According to GGA-PBEsol, orthorhombic CsRbNa2SeS [Imm2, orthorhombic] has an energy of mixing from CsRbNa2S2 and CsRbNa2Se2 in the P4mm structure of 3.788 meV/atom and a hole mass (harmonic mean over directions) of 1.137 m_e.